the reactant complex of the gas-phase oxygen transfer Ir(Me-amd)(CO) + N2O → IrO(Me-amd)(CO) + N2 (singlet; Me-amd: N,N'-dimethylacetamidinate) was studied in ωB97M-V//ωB97X-D3(BJ) (remark: not checked against measurements; strong spin-orbit coupling is left out), where its H_rel (298 K, separated reactants as zero) equals -112.8 kJ mol⁻¹.
Al_Si–Na_i in quartz (silicon(IV) oxide) (P3221) (charge +1, spin 1/2, about C1 symmetry, nucleus: O with 1 Si at 1.68 Å and 1 Al at 1.81 Å, with the most spin) was studied in HSE (remark: HSE06, which gave the structure, may spread the hole too far), where its spin-up minus spin-down p occupation in the atom's PAW sphere equals 0.532 electrons.
Ca_Al–H_i in α-aluminium oxide (R-3c) (charge +2, spin 1, about C1 symmetry, nucleus: Al with 6 O at 1.80 to 2.12 Å, 5.85 Å from the atom with the most spin) was studied in DD-PBE0 on HSE06 geometries, where its Voronoi spin population of the atom equals -0.008 electrons.
antipolar orthorhombic (Pbca) Hf0.5Zr0.5O2 with Al on 6.25% of the cation sites, Gd on 6.25% of the cation sites and compensating vacancies on 3.12% of the O sites (stress-free, one quasi-random Hf14Zr14Al2Gd2O62 cell) was studied in r²SCAN (remark: not checked against measurements), where its smallest pseudocubic lattice constant equals 5.055 Å, its pseudocubic lattice parameter bpc, with apc ≤ bpc ≤ cpc equals 5.085 Å and its longest edge of the pseudocubic cell equals 5.221 Å.
Sb on Ga's site in InGaZnO4 (P2/m) (Ga and Zn ordered in rows, charge 0, atom: Sb with 5 O at 2.02 to 2.26 Å, part of the defect) was studied in PBEsol ΔSCF on r2SCAN geometries (remark: such values missed their lab check, which had only other elements), where its Sb 3d core-level shift with respect to Sb_Ga in the +2 charge state equals -2.14 eV.
Within PBEsol ΔSCF on r2SCAN+rVV10 geometries, an O atom (in C3H9OSi; bonded to Si, and to Zr of the surface) of reacted SiMe3(OH) (split into C3H9OSi (on Zr) and H (on O)) on ZrO2(-111) (monoclinic, clean surface) (adsorbate coverage of 0.75 per nm²) (remark: not checked against measurements; other products may be lower) is found to have a core-level O 1s binding-energy shift (relative to O bonded to H and Si in gaseous SiMe3(OH)) of -2.87 eV.
A PKA on the S sublattice of MoS2 (molybdenum(IV) sulfide) (2H polytype, bonded to 3 Mo, 150-atom cell at 0 K, r2SCAN+rVV10 lattice, recoil about 3° off [0001] and 47° from a bonded neighbour, impact parameter 0.2 Å to the S atom 3.1 Å ahead, single trajectory at 32.6 eV recoil energy) was studied in HSE06 on r2SCAN geometries (remark: not checked against measurements), where its excess energy of the relaxed damaged cell over the undamaged cell equals 6.73 eV.
Within HSE06 on r2SCAN geometries, an O atom (bonded to 1 In, 1 Ga and 1 Zn; 3.86 Å from the defect) at interstitial H (charge -1; as H on metal; nearest metals Ga at 1.6 Å, Ga at 2.7 Å, Zn at 2.7 Å, Zn at 3.0 Å and Zn at 3.3 Å) in amorphous In-Ga-Zn oxide (In:Ga:Zn = 1:2:1) (remark: such values missed their lab check; a learned potential made the glass; usually not the lowest form at this charge) is found to have a C_Q(¹⁷O) of 5.18 MHz.
Within DD-PBE0 on HSE06 geometries, the point defect Sb_Hf in hafnon (hafnium(IV) silicate) (charge 0, spin 1/2, about D2d symmetry, nucleus: Hf with 8 O at 2.11 to 2.26 Å, 6.59 Å from the atom with the most spin, mean of 4 alike) (remark: this charge is never the stable one) is found to have a Voronoi spin population of the atom of 0.001 electrons.
the reaction Ni(iPr-amd)2(g) + SiH4(g) → NiSi(s) + 2 CH3CH(CH3)NCHCH3(g) + 4/3 CH3CCH(g) + 2 HCN(g) + 13/3 H2(g) (iPr-amd: N,N'-diisopropylacetamidinate) was studied in ωB97M(2) with measured sublimation enthalpies and rev-vdW-DF2's formation energy of the solid (remark: the same calculation in ωB97M-V missed its lab check), where its ΔH(298 K) of reaction equals 4.74 eV.
Within transition-state theory on r2SCAN+rVV10, a single Cl adatom on bare MgO(100) (remark: this method missed its lab check on barriers) is found to have a k_hop per path along the easiest direction (T = 25 °C) of 4.8e+06 s⁻¹, a k_hop per path along the easiest direction (T = 100 °C) of 6e+07 s⁻¹, a k_hop per path along the easiest direction (T = 250 °C) of 1.1e+09 s⁻¹ and a k_hop per path along the easiest direction (T = 400 °C) of 5.3e+09 s⁻¹.
Within r²SCAN, one additional F atom incorporated in an amorphous Ru37Ta37N26 matrix (in one cell, at the most stable site, with nearby atoms Ta 2.11, Ta 2.20, Ta 2.23, N 2.31, Ta 2.69 Å away) (remark: a learned potential made the glass) is found to have a net Bader charge of the fluorine atom of -0.80 e, an estimated partial volume per F atom of 8.2 Å³ and a greatest distance moved by a host atom (one of the tantalum atoms) of 0.62 Å.
gaseous Pt(MeCp)Me2(NH2) (name: amidodimethyl(methylcyclopentadienyl)platinum) was studied in ωB97M-V//ωB97X-D3(BJ), where its weight of N-centered 2p orbitals in the vertical-ionization hole orbital equals 54 %, its weight of C-centered 2p orbitals in the vertical-ionization hole orbital equals 29 %, its weight of Pt-centered 5d orbitals in the vertical-ionization hole orbital equals 10 % and its r_rms (ionized orbital, vertical ionization) equals 2.0 Å.
the gas-phase ion-pair formation e⁻ + Hdmap → CH3CH(CH2)OH⁻ + NMe2⁺ (rearranged) + e⁻ (parent molecule: 1-dimethylamino-2-propanol) was studied in r2SCAN-D4//ωB97X-D3(BJ) (remark: not checked against measurements), where its 0 K thermochemical limit for the reaction equals 8.57 eV.
Within r²SCAN, an In atom (bonded to 5 O and 1 H; to 5 O without the defect; 2.25 Å from the defect) at an O vacancy with one H 2.9 Å away (charge -1; as H on metal; the missing O was bonded to 2 In, 1 Ga and 1 Zn; the metals nearest to the vacant site are Ga at 1.4 Å, In at 2.0 Å, In at 2.2 Å, Zn at 2.4 Å and Ga at 3.2 Å) in amorphous In-Ga-Zn-O (In:Ga:Zn = 3:1:1) (remark: not checked against measurements; a learned potential made the glass; the structure isn't a minimum in HSE06; it may ionize in a larger cell; metals trap two of the electrons, and in HSE06 such forms are almost never as stable as charge +1; without the cell's charged background, about 0.2 eV higher per unit of positive charge; with the core hole its sign may differ) is found to have an initial-state In 1s core-level binding energy shift relative to the In average in the defect-free film of -0.37 eV and an initial-state chemical shift of the In 1s XPS binding energy from the same atom's defect-free value of -0.26 eV.
Within HSE06 + transition-state theory with r2SCAN prefactors, a molecule of N2 occupying an interstice in an amorphous oxide of Ga and Zn in the atomic ratio 5:1 (mean over sites beside voids) (remark: a learned potential made the glass; not checked against measurements; a lower hop is often missed; one hop doesn't show how mobile it is) is found to have a log10 of the lowest-barrier hop's rate per second, charge 0, N2 moving to another site, at 100 °C of -12.4, a log10 of the lowest-barrier hop's rate per second, charge 0, N2 moving to another site, at 250 °C of -5.3 and a log10 of the lowest-barrier hop's rate per second, charge 0, N2 moving to another site, at 400 °C of -1.4.
Within HSE06 (relaxed in HSE06), H at an interstitial site in amorphous In-Ga-Zn oxide (In:Ga:Zn = 5:1:6 at. ratio) (162-atom supercell, sample 2, EF at the CBM, referenced to ½H2) (remark: a learned potential made the glass; not checked against measurements; includes a lasting rearrangement of the glass) is found to have an energy of formation at the most favourable site as a hydroxyl group with two neighbouring trapped electrons (charge -1) of -0.14 eV.
the reaction AlH(CH3)2* → AlH(CH3)* + CH3* on Al-terminated γ-TiAl(110) precovered with 17.5 Al per nm² (1.37 nm² surface supercell) was studied in r2SCAN+rVV10//rev-vdW-DF2 (remark: this method puts whole depositions too far uphill; an adsorbed state may be short-lived; the slab's lower magnetic state isn't used), where its energy of reaction with all species adsorbed separately equals 0.03 eV.
the reaction Ir(MeCp)(chd)* → Ir(cyclo[C(CH2)CHCHCHCH])(chd)* + H* on Ir(211) precovered with 7.7 NH per nm² (1.82 nm² cell, chd: 1,3-cyclohexadiene) was studied in RPBE//rev-vdW-DF2, where its Ea,app (from the gas-phase reactant) equals 2.41 eV.
The etch step (*C)2(*CH)CH + HF(g) + HF(g) → (*C)2(*CH)CF + HF(g) + H2(g) (HF replacing H, with a second HF as the proton's relay) on H-terminated diamond(100)-(2×1), one H per dimer atom (1.01 nm² supercell) was studied in transition-state theory on HSE06-D3(BJ)//r2SCAN+rVV10 with a CCSD(T) cluster correction (remark: r2SCAN+rVV10 missed its lab check on barriers; the saddle may be that of another motion), where its common logarithm of the rate coefficient in s⁻¹ for crossing the barrier from the adsorbed state at 25 °C equals -44.7, its common logarithm of the rate coefficient in s⁻¹ for crossing the barrier from the adsorbed state at 250 °C equals -19.9 and its common logarithm of the rate coefficient in s⁻¹ for crossing the barrier from the adsorbed state at 600 °C equals -6.7.
Within r2SCAN ΔSCF on r2SCAN+rVV10 geometries, a C atom (in C2H6Al; bonded to 3 H and Al; one of 2 alike) of the adsorbed product of the step S-H* + AlMe3 → S-AlMe2* + CH4 on Ge(100)-(2×1), with one SH and one H on each dimer, and every SH on the same side of the row (coverage 0.78 per nm²) (remark: its lab check passed, but had no case like this; the product may have lower forms) is found to have a C 1s binding energy (referenced to the vacuum level of the adsorbate-free surface, calibrated to one measured line) of 288.10 eV.
C_O–Hf_Ga in monoclinic gallia (charge -1, on the Ga site with 6 O at 1.94 to 2.08 Å and the O site with 4 Ga at 1.87 to 2.08 Å, atom: Hf with 5 O at 2.00 to 2.25 Å and 1 C at 2.10 Å, part of the defect) was studied in HSE06 ΔSCF on r2SCAN geometries (remark: such values missed their lab check, which had only other elements; the frozen core may make Hf's shifts 10 to 20% too large), where its Hf 4f core-level shift with respect to Hf_Ga in the +1 charge state equals -1.95 eV.
The point defect Ru_i in diamond cubic elemental silicon (Fd-3m) (neutral defect with 2 unpaired electrons) was studied in HSE06 (partly with r2SCAN force constants) + T-matrix and Boltzmann transport (remark: the same calculation in r2SCAN missed its lab check; leaves out scattering by the defect's spin or reorientation; rough, as it's largely extrapolated to long waves; from a small supercell, whose images affect the defect strongly), where its κph (T = 300 K, n_def = 1 × 10²¹ cm⁻³) equals 24.7 W m⁻¹ K⁻¹.
a free-standing (112) slab of tetragonal (P42/nmc) Hf0.5Zr0.5O2 with 8 cation layers (3 HF adsorbed on each side of the slab per 37 Å² cell, Hf and Zr on alternating planes, indexed to a 3.6 × 3.6 × 5.2 Å bulk cell) was studied in r2SCAN+rVV10 (remark: not checked against measurements; it may have no barrier to the lower form; only metastable), where its E_rel with respect to the lowest minimum located for this film equals 60 meV per cation.